single Mo adatom at a close-packed step on Mo(110) with Ge in every other edge site by DFT-PBEsol (remark: the adatom is metastable, as it's lower once it enters or rearranges the surface; the added element's arrangement is assumed) → total-energy difference, adatom at the base of the step minus adatom on the terrace -0.442 eV
Cu2O(100) with 5.6 bridging OH per nm² (a model of copper's native oxide), reaction Mo(cht)(CO)3 → C10H7MoO3* + H* (by C-H scission; Mo(cht)(CO)3 = tricarbonyl(cycloheptatriene)molybdenum), 1.43 nm² cell by optB88-vdW//r2SCAN+rVV10 (remark: r2SCAN+rVV10 missed its lab check on barriers) → activation energy Ea referenced to the adsorbed state 1.64 eV, energy of the transition state with respect to the separated reactants 0.65 eV
CH2CO adsorbed on Ir(111) by RPBE//rev-vdW-DF2 (remark: the same calculation in rev-vdW-DF2 missed its lab check) → adsorption energy ΔE_ads (exothermic negative) -0.87 eV, ΔE_form with CH4, H2O and H2 gases as the energy reference 3.08 eV
amorphous indium gallium zinc oxide with an atomic ratio of In:Ga:Zn = 2:1:1, O atom (bonded to 2 In and 1 Ga; 3.56 Å from the defect) at an O vacancy holding two H (charge 0; as two H on metals; the missing O was bonded to 4 In; nearest metals In at 1.9 Å, In at 2.4 Å, In at 2.6 Å, In at 3.5 Å and In at 3.6 Å) by DFT (r2SCAN) (remark: such values missed their lab check; a learned potential made the glass; includes a lasting rearrangement of the glass) → ¹⁷O quadrupole coupling constant (C_Q) 4.74 MHz, quadrupole asymmetry parameter η 0.43
TiN(111) covered by 2/3 ML O + 1/3 ML OH, both on the N sites that continue the bulk lattice, C atom (bonded to 3 H and In; one of 3 alike) of intact adsorbed InMe3, at a coverage of 1.08/nm² by PBEsol ΔSCF on r2SCAN+rVV10 geometries (remark: its lab check passed, but had no case like this; an idealized termination; the hole is probably overscreened in this small cell) → C 1s binding energy (referenced to the Fermi level, calibrated to one measured line) 284.13 eV
Ag_2/InP(110) (clean surface), most stable cluster geometry obtained, surface reaction not included by r2SCAN+rVV10 (remark: this method missed its lab check) → island binding energy per atom with respect to well-separated adatoms (> 0 if bound) 0.51 eV, energy cost of splitting off one atom as an isolated adatom 1.02 eV, ΔE per atom relative to bulk metal 0.70 eV, binding energy per atom relative to free atoms (positive = bound) 2.47 eV
bare copper(111), reaction HfCp(NMe2)3 → C11H22HfN3* + H* (by C-H scission; HfCp(NMe2)3 = (cyclopentadienyl)tris(dimethylamido)hafnium), surface cell area 0.88 nm² by optB88-vdW//r2SCAN+rVV10 (remark: r2SCAN+rVV10 missed its lab check on barriers; crowded by its periodic images) → activation energy Ea referenced to the adsorbed state 0.47 eV
Rh on Mo's site in free-standing monolayer 2H-MoSe2 by rev-vdW-DF2 (remark: such values missed their lab check) → (+/2+) double donor level above the valence band -0.36 eV, (+/2+) double donor level below the conduction band 1.85 eV, ε(+2/+1) vs. vacuum -5.89 eV, (0/+) donor level above the valence band 0.34 eV, (0/+) donor level below the conduction band 1.15 eV, ε(+1/0) vs. vacuum -5.19 eV
amorphous indium gallium zinc oxide (In:Ga:Zn = 1:3:6 in atomic ratio) with interstitial fluorine, EF − E_CBM = 0, Δμ = 0 with respect to ½F2 by HSE06 (relaxed in HSE06) (remark: a learned potential made the glass; not checked against measurements) → site-to-site standard deviation of the formation energy in charge state -1 0.32 eV
aluminum phosphide AlP (F-43m), Be on Al's site at the intrinsic stacking fault on (111), charge q = -1, vs. the same site in the bulk on the polar fault's lower-energy side by HSE06 on r2SCAN geometries (VASP) (remark: not checked against measurements; uncertain by about 0.005 eV from the potential step across the fault) → segregation energy in a hexagonally stacked layer 0.4 Å from the fault centre towards the cation face 0.051 eV, site energy at 2.8 Å from the fault center toward the anion face (hexagonal stacking) 0.020 eV, site energy at 5.9 Å from the fault center toward the anion face (cubic stacking) -0.002 eV
the reaction N2H4* + O* → NH2NH* + OH* on Ru(0001) by harmonic transition-state theory on RPBE//rev-vdW-DF2 → log10 of the forward rate coefficient in s⁻¹ per surface site at 200 °C, for unit coverages of the reactants 8.1, log10 of the forward rate coefficient in s⁻¹ per surface site at 300 °C, for unit coverages of the reactants 8.9, log10 of the forward rate coefficient in s⁻¹ per surface site at 400 °C, for unit coverages of the reactants 9.4, log10 kb (s⁻¹ per site, unit coverages) at 300 °C 9.1
Σ = 3 [1-10] (22-1)//(001) asymmetrical tilt boundary in NaCl-type TaC by RPBE (remark: not checked against measurements; may not be converged) → separation energy 2.77 J m-2
adsorbed SiH4 on bare Ti(0001), coverage 0.84 per nm², reacted: split into SiH (on Ti) and 3 × H (on Ti), 3 Si-H bonds opened by RPBE (remark: the slab's magnetism is unchecked) → length of the shortest adsorbate-to-surface Si-Ti bond 2.55 Å
the gas-phase dissociative electron attachment e⁻ + MgCp(NHMe) → MgCp + NHMe⁻ by ωB97M-V//ωB97X-D3(BJ) (remark: not checked against measurements) → reaction threshold energy from thermochemistry at 0 K 2.84 eV
H at an interstitial site in amorphous Ga-Zn oxide (Ga:Zn = 1:5 at. ratio), structure 5, 150 atoms per cell by DD-PBE0 + transition-state theory with r2SCAN prefactors (remark: a learned potential made the glass; the activation energy is too high, to judge by measurements) → log10 of the effective defect diffusivity in cm²/s at 100 °C, Fermi level at the conduction band minimum, including trapping at charge -1 -18.8, log10 of the effective defect diffusivity in cm²/s at 200 °C, Fermi level at the conduction band minimum, including trapping at charge -1 -14.9, log10 of the effective defect diffusivity in cm²/s at 300 °C, Fermi level at the conduction band minimum, including trapping at charge -1 -12.3, log10 of the effective defect diffusivity in cm²/s at 400 °C, Fermi level at the conduction band minimum, including trapping at charge -1 -10.5
the reaction COOH* → CO2* + H* on Ni/Si-terminated NiSi(111) by harmonic transition-state theory on rev-vdW-DF2 (remark: this method missed its lab check on barriers) → log10 k_fwd (s⁻¹) at 200 °C 7.4, log10 k_fwd (s⁻¹) at 300 °C 8.4, log10 k_fwd (s⁻¹) at 400 °C 9.1, log10 kb (s⁻¹ per site, unit coverages) at 300 °C 2.2
the aqueous equilibrium [Zn(H2O)6]²⁺ + C4H5NO4²⁻ ⇌ [Zn(C4H5NO4)(H2O)3] + 3 H2O, ligand, in any protonation state: iminodiacetate by PBE0-D3(BJ)/SMD//B3LYP-D4 with no outer waters (remark: the same calculation in ωB97M-V/SMD missed its lab check; the method's mean absolute error on like measurements is 8.8 log units) → log₁₀ K_bind (25 °C) 20.3
Al3Ni (Pnma), 0.2 at.% excess Ni by RPBE + transition-state theory with r2SCAN vibrations (remark: the same calculation in r2SCAN missed its lab check on diffusion in compounds; leaves out a mechanism that could be faster; a lower path may exist) → Ea of Ni net-transport diffusivity (not tracer) at 300 °C, ∥ c 1.60 eV, log₁₀(Dc / cm² s⁻¹) for net Ni transport at 100 °C (non-tracer) -24.8, log₁₀(Dc / cm² s⁻¹) for net Ni transport at 300 °C (non-tracer) -17.2, log₁₀(Dc / cm² s⁻¹) for net Ni transport at 400 °C (non-tracer) -15.1
gaseous HfF3⁻, anion of: hafnium trifluoride by ωB97M-V//ωB97X-D3(BJ) → multiplicity of the electronic ground state 1
bare AlN(10-10), surface N atom (bonded to 3 Al, and to Mg of the adsorbate; 0.1 Å above the adsorbate-free surface's top heavy atom; one of 2 alike) beside intact adsorbed MgCp2, coverage 1.08 per nm² by r2SCAN ΔSCF on r2SCAN+rVV10 geometries (remark: its lab check passed, but had no case like this; partly dissociated, with a bond stretched by over 18%) → N 1s BE (vs. E_vac of the adsorbate-free surface, one-point calibration to experiment) 400.81 eV, EB(N 1s) − EB(substrate N 1s) -0.30 eV, N 1s XPS shift due to initial-state effects, measured from the substrate's own peak -0.29 eV, final-state contribution to the N 1s core-level shift relative to the substrate peak -0.01 eV
amorphous Ga-Zn-O with Ga:Zn = 5:1, Ga atom (neighbours O at 1.82, 1.85 and 1.86 Å; H at 1.67 Å; nearest metal Ga at 3.07 Å; 1.67 Å from the defect) at an O vacancy holding one H (charge 0; as H on metal; the missing O was bonded to 3 Ga; nearest metals Ga at 1.8 Å, Ga at 1.9 Å, Ga at 2.8 Å, Ga at 2.9 Å and Zn at 3.4 Å) by LAK on r2SCAN geometries (remark: a learned potential made the glass; the structure isn't a minimum in HSE06; this form is never the stable one in HSE06) → atomic s spin population ρs in the PAW sphere 0.020 electrons, np↑ − np↓ within the atomic PAW sphere 0.034 electrons, spin-up minus spin-down d occupation in the atom's PAW sphere 0.004 electrons
Hf0.5Zr0.5O2 (polar orthorhombic, Pca2_1) co-doped with Gd on 12.5% and Si on 6.25% of cation sites, with charge-compensating vacancies on 3.12% of the O sublattice, zero stress, one Hf13Zr13Gd4Si2O62 SQS supercell, coherent switching, oxygen moving across the cation planes, Pbcm pathway by r2SCAN+rVV10 (remark: a more distorted form of the stress-free polar phase is lower) → mean anion travel with respect to the cation sublattice 0.786 Å, path-averaged effective charge of an anion -2.00 e
surface-hydroxylated m-HfO2(-111) (2.3 OH_t and 2.3 OH_br per nm²), B atom (bonded to 3 Cl, and to O of the surface) of intact adsorbed BCl3, at a coverage of 0.76/nm² by r2SCAN ΔSCF on r2SCAN+rVV10 geometries (remark: not checked against measurements; a bond of the surface opens) → B 1s BE shift from B with 3 bonded Cl neighbors in BCl3 vapor -2.11 eV, initial-state B 1s chemical shift referenced to B bonded to 3 Cl atoms in the free BCl3 molecule -0.75 eV, final-state component ΔE_final of the B 1s shift from B bonded to 3 Cl in BCl3 gas -1.36 eV
rearranged hydroxyl-terminated (OH) hexagonal La2O3(0001) slab in which F atoms replace 10.0 OH groups per nm², removal of one surface atom as LaF3(g), 1.20 nm² supercell by RPBE//r2SCAN+rVV10 (remark: not checked against measurements; a rebuilt layer, which a real surface needn't reach; an upper bound) → energy of removal at the most favourable site found, using surface ligands where any are needed 3.15 eV
Si(100)-(2×1), with one Cl on each dimer atom, etch step Cl2(g) → Cl (held as an anion, near the surface but with no covalent bond to it) + Cl (on the site's own Si and its neighbour Si), with the surface's Si-Si (the named bond) parted (the first reaction of Cl2 near the Si-Si dimer bond of (*Si)2(*SiCl)SiCl), 1.18 nm² cell by HSE06-D3(BJ)//r2SCAN+rVV10 with a ωB97M-V cluster correction (remark: r2SCAN+rVV10 missed its lab check on barriers; another bond may react more easily) → activation energy Ea, referenced to the adsorbed state 0.98 eV, ETS − E_separated reactants 0.80 eV, reverse reaction barrier 0.73 eV, highest overall barrier between any state and a later state on the energy profile 0.98 eV
Zr on W's site in free-standing monolayer 2H-WS2 by hybrid DFT (HSE06) (remark: depends on the cell's size; such values missed their lab check) → (0/+) donor level above the valence band -0.10 eV, (0/+) donor level below the conduction band 2.47 eV, ε(+1/0) vs. vacuum -6.22 eV
gaseous ZrI4, name: zirconium tetraiodide by binary-encounter-Bethe (BEB) theory on Hartree-Fock orbitals with an ωB97M-V threshold (remark: not checked against measurements; Hartree-Fock's electronic state may differ from DFT's) → rate coefficient for ionization by electron impact (Maxwell–Boltzmann distribution, k_BT_e = 2 eV) 1.2e-15 m³/s, rate coefficient for ionization by electron impact (Maxwell–Boltzmann distribution, k_BT_e = 3 eV) 8.7e-15 m³/s, rate coefficient for ionization by electron impact (Maxwell–Boltzmann distribution, k_BT_e = 5 eV) 5e-14 m³/s, rate coefficient for ionization by electron impact (Maxwell–Boltzmann distribution, k_BT_e = 10 eV) 2.2e-13 m³/s
O-deficient site (V_O) with added N close to the a-Al2O3/a-InGa3Zn2O8 interface, d_int = 0.7 Å (in a-Al2O3, from interface #1) by hybrid DFT (HSE06) (remark: one site in one model; includes a wider rearrangement of the stack; not checked against measurements) → detachment energy of nitrogen as a free atom, with the charge state staying at +1 4.75 eV
Pt (Fm-3m), free-standing 0.9 nm thick (111) film, 4 atomic layers, 300 K, current along [10-1] by RPBE on rescaled PBEsol geometries (remark: not checked against measurements) → ballistic conductance divided by width (Gb/W) 21.5 G₀/nm, Sharvin conductance per unit cross section GSh/A 1.81 ×10¹⁵ S/m², ballistic conductance per unit area normalised by its bulk value 0.900, conductivity relative to bulk at the same constant relaxation time 0.790
amorphous WO3 with 4.1 OH per nm² (a model of tungsten's native oxide), Mo(CO)6 adsorbed, 1.46 nm² cell by optB88-vdW//r2SCAN+rVV10 (remark: not checked against measurements; one patch of a glass that a learned potential made) → ΔE_ads for the molecularly adsorbed state (negative = stable) -0.72 eV
CH3C/Co(0001), supercell area of 0.85 nm² by rev-vdW-DF2 (remark: not checked against measurements) → integral formation energy per adsorbate at 9.4 nm⁻², CH4(g)/H2(g) references 1.50 eV, integral formation energy per adsorbate at 10.6 nm⁻², CH4(g)/H2(g) references 1.72 eV
one Mo atom on a substrate-free 1T-SnS2 single layer with an isolated S vacancy in the upper atomic plane of S by RPBE on r2SCAN+rVV10 geometries (remark: not checked against measurements; from below, a trap on the path costs more to leave; the highest hop lies on one face, not in the crossing) → top-to-bottom penetration barrier (Eb) from the as-landed adsorbed state 1.35 eV, Eb(bottom→top) through the sheet, referenced to the landing site 1.73 eV